{"formula": "gas-phase dissociative electron attachment e⁻ + ZnMe2(NHMe2) → ZnMe(NHMe2)⁻ (as loosely held pieces) + CH3", "xc": "ωB97M-V//ωB97X-D3(BJ)", "remark": "not checked against measurements", "thermochemical threshold energy at 0 K [eV]": 2.50}